Computed values

amorphous InGaZnO4 (cooled at 270 K/ps), Zn atom (bonded to 5 O; 3.88 Å from the defect) at an O vacancy (charge 0; the missing O was bonded to 1 In, 1 Ga and 2 Zn; nearest metals Ga at 1.5 Å, Zn at 1.8 Å, In at 2.3 Å, Zn at 2.6 Å and Ga at 3.4 Å); HSE06 on r2SCAN geometries (remark: such values missed their lab check; a learned potential made the glass; the structure isn't a minimum in HSE06; includes a lasting rearrangement of the glass); ⁶⁷Zn quadrupolar coupling constant C_Q 18.1 MHz
amorphous In-Ga-Zn oxide (In:Ga:Zn = 1:1:2), Zn atom (bonded to 4 O at 1.91 to 2.09 Å), defect-free, quenched sample 1; LAK on r2SCAN geometries (remark: such values missed their lab check; a learned potential made the glass; the sign means little, as η is near 1); ⁶⁷Zn quadrupolar coupling constant C_Q 16.1 MHz
amorphous Ga-Zn oxide (Ga:Zn = 1:1), Zn atom (bonded to 4 O; 3.82 Å from the defect) at an O vacancy holding one H (charge -1; as H on metal; the missing O was bonded to 2 Ga and 2 Zn; nearest metals Ga at 1.3 Å, Zn at 1.8 Å, Zn at 2.1 Å, Zn at 3.2 Å and Zn at 3.4 Å); DFT (r2SCAN) (remark: such values missed their lab check; a learned potential made the glass; metals trap two of the electrons, and in HSE06 such forms are almost never as stable as charge +1; the sign means little, as η is near 1); ⁶⁷Zn quadrupolar coupling constant C_Q 11.0 MHz; asymmetry η_Q of the quadrupole coupling tensor 0.90
amorphous oxide of In and Zn in the atomic ratio 1:3, Zn atom (bonded to 5 O; to 4 O without the defect; 2.91 Å from the defect) at an O vacancy (charge +2; the missing O was bonded to 1 In and 4 Zn; nearest metals Zn at 2.0 Å, Zn at 2.0 Å, In at 2.3 Å, Zn at 2.8 Å and Zn at 2.9 Å); DFT (r2SCAN) (remark: such values missed their lab check; a learned potential made the glass; the sign means little, as η is near 1); ⁶⁷Zn quadrupolar coupling constant C_Q -16.9 MHz; asymmetry η_Q of the quadrupole coupling tensor 1